Calculated properties

Ti5AlPb2 in I4/mcm, (101) surface, 11.6 Å film by HISS (remark: doubtful: it includes the strain energy of another functional's geometry) => surface energy 1.65 J/m²
MgLa₃Ag₄ in P4/mmm, Mg_{La} (q = 0) center (12-fold site), pure-element reservoirs, 32-atom supercell by r²SCAN (remark: doubtful: the cell's symmetry or starting geometry may have kept it from a lower structure) => formation energy 0.19 eV
Ba₄PdAg₃ in Pmm2, Pt_{Pd} center, 1 in every 4 substituted by HSE => density of states within about 0.4 eV of the Fermi level 0.593 states/eV per atom
MnFeNi₂ in P4/mmm, Hᵢ (q = 0) center, pure-element reservoirs, 32-atom supercell by SevenNet-l3i5 (machine-learned potential) => formation energy 0.05 eV